Simulation summary

formula	symmetry	system	theory	remark	result
gaseous IF3	-	name: iodine trifluoride	CCSD(T)//ωB97X-D3(BJ)	not checked against measurements	IE_v 11.27 eV; adiabatic ionization energy (AIE) 11.10 eV; vertical electron affinity (VEA) 1.26 eV; AEA 2.48 eV; negative-ion vertical detachment energy 3.76 eV
reaction Ir(EtCp)* → Ir* + (EtCp)* on Al/Ir-terminated IrAl(110)	-	-	optB88-vdW//rev-vdW-DF2	this method puts whole depositions too far uphill	ΔrE for separately adsorbed species 1.06 eV
quartz (SiO2)	P3221	complex formed by a Sn atom occupying a Si lattice site and interstitial O, charge +1, spin 1/2, about C1 symmetry, nucleus: Sn with 5 O at 1.88 to 2.24 Å, part of the defect, 2.2 Å from the atom with the most spin	HSE06	the isotropic part lacks core polarization	smallest-magnitude ¹¹⁹Sn A-tensor principal component 50.6 MHz; ¹¹⁹Sn HFC tensor principal value (second largest in magnitude) 53.8 MHz; largest-magnitude principal value of the ¹¹⁹Sn hyperfine tensor 59.8 MHz
gas-phase dissociation ZrF4(OMe2) → ZrF4 + Me2O	-	-	ωB97M-V//ωB97X-D3(BJ)	not checked against measurements	BDE at 0 K 0.87 eV
carbon-doped oxide (SiCOH) with one CH3 for every three Si (amorphous Si30C10O55H30 model)	-	one CO2 molecule, closest guest–host pair C···H at 2.37 Å, in one cell's bottleneck centred 1.24 Å from the nearest atom of the glass without the guest	transition-state theory on r2SCAN+rVV10	not checked against measurements; the glass is a bond-switching model; may hold only below about 10^5 Pa; one of the path's saddles is unconfirmed, so the barrier may be too low; uncertain by an order of magnitude or more; a real film may be far more permeable	log10 of that cell's dilute-gas permeability in mol/(m s Pa) at 25 °C -18.4
α-GeTe	R3m	interstitial As	HSE06	a lower state may be missing; spin-orbit coupling matters here, and is left out; may be too deep; this method missed its lab check	(-/0) defect level above the top of the valence band 0.26 eV; (-/0) defect level below the bottom of the conduction band 0.47 eV
amorphous InGaZnO_x (In/Ga/Zn molar ratio 10/1/1)	-	O atom (bonded to 3 In and 1 Zn at 2.09 to 2.21 Å), pristine structure from quench run 1	HSE06 on r2SCAN geometries	such values missed their lab check; a learned potential made the glass	¹⁷O QCC (C_Q) 2.33 MHz
gaseous GaH2(AsH3)⁺	-	singlet, cation of: (arsine)dihydridogallium	ωB97X-D3(BJ)	-	centre-to-ligand Ga–H distance 1.534 angstrom; d(Ga–As) 2.530 angstrom; smallest As–Ga–H bond angle 108 degrees; max. bond angle As-Ga-H 109 degrees; H-Ga-H bond angle 143 degrees
monoclinic P21/c Hf0.5Zr0.5O2 with 6.25% cation-site Ga doping and 1.56% of O sites vacant for charge compensation	-	film constrained in plane to the (001) net of the polar phase, biaxially strained by 0%, own lowest-energy orientation, alloy modeled by one Hf15Zr15Ga2O63 SQS	LDA	not checked against measurements	relative energy with respect to the ferroelectric Pca2_1 film -30.7 meV per formula unit
the gas-phase abstraction RhCl(CO)2 + SiCl3 → Rh(CO)2 + SiCl4	-	-	ωB97X-D3(BJ)	-	transition-state entropy at 298 K and 1 bar (relative to the separated reactants, doublet path) -178.0 J/(mol K); zero-point contribution to the transition-state enthalpy (relative to the separated reactants, doublet path) -1.9 kJ/mol
the reaction CH3CH2CH2* → CH3CH2CH* + H* on Ni/Si-terminated NiSi(111)	-	-	r2SCAN+rVV10//rev-vdW-DF2	not checked against measurements	ΔrE for separately adsorbed species -0.01 eV
electron-induced dipolar dissociation of gaseous C2H5 into H⁻ and C2H4⁺	-	parent molecule: ethyl radical	ωB97M-V//ωB97X-D3(BJ)	not checked against measurements	thermochemical reaction threshold ΔE(0 K) 11.01 eV
gas-phase dissociative electron attachment e⁻ + Ir(MeCp)(C4H6) → Ir(C4H6) + MeCp⁻	-	ligand: butadiene	B2GP-PLYP-D3(BJ)//ωB97X-D3(BJ)	not checked against measurements	thermochemical reaction threshold ΔE(0 K) 4.09 eV
bare Co(0001) surface	-	inhibitor layer of acetic acid (bound by AcOH → C2H3O2* + ½ H2), A = 1.47 nm² per cell	rev-vdW-DF2//r2SCAN+rVV10	r2SCAN+rVV10 missed its lab check on layers' densities and losses	saturation coverage θ_sat (filled until no sites remain or further molecules gain over 0.9 eV less than the first) 6.8 molecules per nm²
unpassivated a-Al2O3 slab without adsorbates	-	MoCl5 adsorbed, 1.11 nm² periodic slab, gas held at 10 Pa	transition-state theory on HSE06-D3(BJ)//r2SCAN+rVV10	not checked against measurements; one patch of a glass that a learned potential made; the adsorbed molecule has a nearly broken bond	log10(equilibrium coverage) of the molecularly adsorbed species at 250 °C, as a fraction of sites and with reactions neglected 0.0
the reaction CH2OH* → CH2* + OH* on Mo(110)	-	-	optB88-vdW//rev-vdW-DF2	not checked against measurements	ΔrE for separately adsorbed species -1.65 eV
subsurface interstitial P under the Si-terminated MnP-type RhSi(011) surface	-	axes b < a < c, 1.3 P atoms/nm², most stable site 2.15 to 4.3 Å deep	BEEF-vdW on rescaled rev-vdW-DF2 geometries	the same calculation in rev-vdW-DF2 missed its lab check on pure metals; a whole plane shifted sideways, so it may depend on the slab's size; metastable, as a structure with a displaced host atom lies lower	reaction energy ΔE for PH3(g) → absorbed P + 3/2 H2(g) (ΔE < 0 exothermic) 2.28 eV; relative energy (on-surface phosphorus taken as zero) 3.11 eV
W	Im-3m	in compression along [111], other stresses relaxed	r2SCAN	-	effective elastic modulus of the slowest sound wave at a compressive strain of 12% 79.5 GPa; effective elastic modulus of the slowest sound wave at a compressive strain of 16% 28.2 GPa
amorphous HfO2 with 6.7 OH per nm²	-	reaction benzotriazole → C6H4N3* + H* (by N-H scission), 1.19 nm² cell	HSE06-D3(BJ)//r2SCAN+rVV10	r2SCAN+rVV10 missed its lab check on barriers; one patch of a glass that a learned potential made	barrier height measured from the adsorbed state 0.18 eV; ETS − E(separated reactants) -1.53 eV
asymmetric (-3 0 1)/(-5 -1 8) grain boundary with a misorientation of 50° in C11b WSi2	-	-	RPBE	not checked against measurements; a lower structure may exist	γGB 2.06 J m⁻²
dissociation step Mo(C6H6)(NH2)(ad) → Mo(C6H6)(ad) + NH2(ad) on β-Mo2N(001) with mixed Mo/N termination	-	-	harmonic transition-state theory on optB88-vdW//rev-vdW-DF2	the same calculation in rev-vdW-DF2 missed its lab check on barriers	decadic logarithm of the forward rate coefficient in s⁻¹ at 200 °C 5.9; decadic logarithm of the forward rate coefficient in s⁻¹ at 300 °C 7.1; decadic logarithm of the forward rate coefficient in s⁻¹ at 400 °C 8.0; lg(k_rev/s⁻¹) at 300 °C, site-normalised, unit coverages 8.8
cubic InP	F-43m	[110] compression with full transverse and shear relaxation	r2SCAN	-	small-strain Young's modulus 92 GPa
amorphous InGaZnO4	-	O atom (bonded to 2 In, 1 Ga and 1 Zn; 2.61 Å from the defect) at interstitial H (charge -1; as H on metal; nearest metals Zn at 1.6 Å, Ga at 1.7 Å, Zn at 3.0 Å, Zn at 3.2 Å and Ga at 3.3 Å)	r2SCAN	not checked against measurements; a learned potential made the glass; usually not the lowest form at this charge; without the cell's charged background, about 0.2 eV higher per unit of positive charge; with the core hole its sign may differ	initial-state chemical shift of the O 1s binding energy from its mean in the defect-free film -0.15 eV; initial-state oxygen 1s core-electron binding energy minus that of the same atom without the defect -0.20 eV
antipolar Pbca phase of ZrO2 with Cd substituted on 9.38% of the cation sites and 4.69% of the O sites vacant for charge compensation	-	stress-free, Zr29Cd3O61 SQS supercell, one configuration	HSE06 on r2SCAN+rVV10 geometries	not checked against measurements	calculated band-gap energy (counting any defect levels) 4.70 eV
electron-induced dipolar dissociation of gaseous RuO2F2 into F⁻ and RuO2F⁺	-	-	B2GP-PLYP-D3(BJ)//ωB97X-D3(BJ)	not checked against measurements; the double hybrid and the other functionals disagree; a ground state's spin is unsure; spin-contaminated	thermochemical reaction threshold ΔE(0 K) 11.82 eV
bare W(110) vs. amorphous Si3N4 (4.3 nm⁻² NH2, 4.3 nm⁻² NH)	-	initial uptake of WCl5 after the inhibitor bis(dimethylamino)dimethylsilane (100 Pa; a full layer wherever it stays), p_precursor = 10 Pa	transition-state theory on r2SCAN+rVV10 (no better than guessing on published processes)	this method missed its lab check on sticking probabilities; first steps on ideal surfaces, not a film's selectivity; one patch of a glass that a learned potential made; the slab has a lower form; this approach missed its lab check on selectivity; uptake on W(110) is rough	log10(R_W(110)/R_Si3N4) for uptake at 250 °C 0.0; log10(R_W(110)/R_Si3N4) for uptake at 400 °C 0.0
HfSiO4	I41/amd	N on O's site next to a vacancy of O, charge 0, spin 1/2, about Cs symmetry, nucleus: Hf with 6 O at 2.05 to 2.26 Å and 1 N at 2.11 Å, 3.05 Å from the atom with the most spin	HSE06	this charge is never the stable one	net spin within the atom's Voronoi cell 0.034 electrons; integrated d spin density inside the atomic PAW sphere 0.016 electrons
O vacancy near the interface of orthorhombic Hf0.5Zr0.5O2(100) on amorphous SiO2	-	0.3 Å into the orthorhombic Hf0.5Zr0.5O2 from interface 1, total charge +2, reaction: H in the O vacancy + H on a nearby anion → the vacancy + H2	HISS	one path at one site in one model; an end point may not be fully relaxed; more than one step, with one saddle converged; the path dips below its end; not checked against measurements	backward barrier 0.60 eV
the reaction Ti(NH3)Cp2* → Ti(NH3)(Cp)* + (Cp)* on N/Ti-terminated TiN(100)	-	-	rev-vdW-DF2	this method puts whole depositions too far uphill	ΔrE for separately adsorbed species -0.02 eV
TS for gas-phase activation of HI by Mo(CO)5 via oxidative addition to form MoHI(CO)5	-	S = 0 pathway, step 2 of 2	ωB97X-D3(BJ)	-	absolute value of the imaginary frequency 48 cm-1; net charge of the first reactant fragment from Hirshfeld population analysis 0.04 e
Si	-	Hf interstitial, ground-state configuration in each charge state	HSE06	the spin is unsure	ε(+1/0) − E_VBM at ΔV/V = -1.5% (hydrostatic) 0.846 eV; ε(+1/0) − E_VBM at ΔV/V = +1.5% (hydrostatic) 0.897 eV; thermodynamic transition level +1/0 above the valence band edge for -2% biaxial strain on (001), in the most stable defect orientation 0.684 eV; thermodynamic transition level +1/0 above the valence band edge for +2% biaxial strain on (001), in the most stable defect orientation 0.672 eV; ε(+1/0) − E_VBM for the lowest-energy orientation under [110] uniaxial stress at -1% strain 0.779 eV; ε(+1/0) − E_VBM for the lowest-energy orientation under [110] uniaxial stress at +1% strain 0.833 eV
dissociative electron attachment to gas-phase GaOCl yielding Cl⁻ and GaO	-	-	r2SCAN-D4//ωB97X-D3(BJ)	not checked against measurements	thermochemical reaction threshold ΔE(0 K) 0.12 eV